Simulation summary

Formula	Space group	System	Theory	Computed E$_g$^dir [eV]
Sr$_2$SiO$_4$(0 0 1)	Fddd	film 9.7 angstroms in thickness	HSE06	4.971